formula & symmetry & case & functional & density of states within about 0.4 eV of the Fermi level [states/eV per atom] \\
\hline
orthorhombic AuRu$_2$Y$_5$ & Fmmm & Ni on the Au site, 1/4 substitution & HSE06 & 0.632 \\
tetragonal Al$_2$CNSc$_6$ & I4/mmm & Zn on the Al site, 1/6 substitution & HSE06 & 0.244 \\